zincblende BN was studied in rev-vdW-DF2, where its energy of formation equals -1.36 eV per atom. Measurements on it find a formation enthalpy of -266.8 kJ/mol (cubic (c-BN), 298 K, fluorine combustion calorimetry). Zr10MnSnAs4 (I422) was studied in GGA-PBE, where its energy of formation equals -0.71 eV per atom.